Calculated properties

With PBE, we obtain for rhombohedral ordered Sc0.5In0.5N (No. 166) (ε_biax = +1% in the (0001) plane, all other strains zero) a static dielectric constant ε0 of 53.9. With GFN1-xTB (tight binding), we obtain for zinc-blende Si0.5Ge0.5 (at 4 GPa) an atomic volume of 22.1 Å³ per atom. With r²SCAN+rVV10, we obtain for trigonal Mo3TaS5Se3 (No. 156) (ε_biax = +3% in the (0001) plane, all other strains zero) (remark: doubtful: the run may have ended in a false, metastable or unconverged electronic or spin state) a largest on-site spin moment of 0.005 μ_B. Calculations on trigonal GaInNSb (No. 156) with PBEsol yield a formation energy per atom of 0.12 eV/atom. Calculations on hexagonal Ag3Co (No. 187) (+2% biaxial strain parallel to (0001)) with PBE yield an atomic volume of 16.6 Å³ per atom. With HSE06@PBE, we obtain for orthorhombic Al3P2As (No. 25) (shear strain of +3.6% between the [001] and [100] directions) a computed Eg^dir of 2.045 eV. With PBE, we obtain for rhombohedral GaNi3Li2 (No. 166) an electronic DOS in a window of about ±0.2 eV centered on the Fermi energy of 0.608 states/eV per atom. Calculations on rhombohedral ordered Al0.5In0.5N (No. 166) with PBE yield a crystal density of 6.579 g cm⁻³, a mean NN distance of 2.158 Å, an a-axis length of 3.103 Å, a c lattice constant of 15.42 Å and a ⟨dNN⟩ (Al site, 6-fold coordination) of 2.106 Å.